NbPtS6Sn (P3m1), Ta substituting for Pt (TaPt), 1 in every 4 substituted | rVV10 | density of states within about 0.4 eV of the Fermi level: 0.386 states/eV per atom
MnFe2PtNi12 (I4/mmm), neutral Pt-on-Fe antisite, 32-atom cell | PBEsol | density of states within about 0.4 eV of the Fermi level: 1.124 states/eV per atom | spin polarisation near the Fermi level: -37.05 % | net spin moment of the cell: 30.98 μB | largest spin moment on one atom: 3.353 μB
Cu6GaGe (Pmm2) | r²SCAN-L | density of states within about 0.4 eV of the Fermi level: 0.302 states/eV per atom
Si5C3 (P3m1), neutral C-on-Si antisite (site 5 of 5), 32-atom cell | LDA | density of states within about 0.4 eV of the Fermi level: 0.152 states/eV per atom
AlC2Zr3 MAX phase (P63/mmc), Au substituting for Zr (AuZr) (6-fold site), 1 in every 24 substituted | HSE06 | density of states within about 0.4 eV of the Fermi level: 0.270 states/eV per atom
SrPt3P (C2/m) | rev-vdW-DF2 | density of states within about 0.4 eV of the Fermi level: 0.409 states/eV per atom
Cu3O8Ta2 (P-1) | PBEsol (remark: not the ground state) | density of states within about 0.4 eV of the Fermi level: 0.277 states/eV per atom | spin polarisation near the Fermi level: -7.68 % | shear modulus (Hill average): 50.55 GPa | Young's modulus (Hill average): 132.6 GPa | highest zone-centre vibration of the computed cell: 785.9 cm⁻¹ | largest spin moment on one atom: 0.577 μB
As3PSb4Sc8 (I4/mmm) | mBEEF | density of states within about 0.4 eV of the Fermi level: 0.134 states/eV per atom
NiPt4Si3Sr2 (P-4m2), neutral Si vacancy (VSi) (5-fold site), supercell of 30 atoms | PBEsol | density of states within about 0.4 eV of the Fermi level: 0.643 states/eV per atom
AlAsIn2N2 (Imm2), Sn substituting for In (SnIn), 1 in every 10 substituted | r²SCAN | density of states within about 0.4 eV of the Fermi level: 0.101 states/eV per atom
Ag5Pd4Sn3 (P3m1), Li substituting for Ag (LiAg) (site 2 of 5), 1 in every 20 substituted | PBEsol | density of states within about 0.4 eV of the Fermi level: 0.378 states/eV per atom
CaCuSb (P63/mmc) | r²SCAN (remark: doubtful: the average over energy may be far from the value at the Fermi level itself, and can even change the other way) | density of states within about 0.4 eV of the Fermi level: 0.183 states/eV per atom